At the LAK ΔSCF on r²SCAN geometries level, amorphous In-Ga-Zn oxide (In:Ga:Zn = 1:2:1) (defect-free, quenched sample 4) (remark: such values missed their lab check; a learned potential made the glass) shows a change in the mean binding-energy difference O 1s less In 3d (relative to crystalline In2O3) of 0.12 eV, a change in the mean binding-energy difference O 1s less Ga 2p (relative to crystalline β-Ga2O3) of -0.22 eV and a change in the mean binding-energy difference O 1s less Zn 2p (relative to crystalline ZnO) of -0.18 eV.